DFT results

We ran DFT-LDA on high-temperature tetragonal niobyl phosphate (relaxed from P4/nmm) and found that its calculated smallest direct gap is 3.535 eV.